Calculations on CdZn4S2Te3 [Cm] with PET-MAD-S 1.6 (machine-learned potential) yield a v_t (polycrystal) of 2.158 km s⁻¹ and a Θ_D (elastic) of 242.6 K.

Calculations on MgRbH2F [P4/mmm] with r²SCAN yield a V/N of 13.6 Å³/atom.

With GGA-PBEsol, we obtain for AuTa2 [I4/mcm] (in the Zr2Au lattice) a DOS near E_F (about ±0.2 eV) of 0.974 states/eV per atom, an isotropically averaged Drude plasma energy of 3.306 eV, a bare in-plane plasma frequency ω_p,ab of 2.780 eV, a c-axis Drude plasma frequency of 4.164 eV, a bulk resistivity × MFP, directional mean of 16.42 10⁻¹⁶ Ω m² and a ρ_0λ within the basal plane of 21.55 10⁻¹⁶ Ω m².

With HLE17, we obtain for Zn2CuCd [P4/mmm] (in the AgCuZn2 lattice) (remark: doubtful) a Fermi-surface average of v_F of 12.89 10⁵ m/s.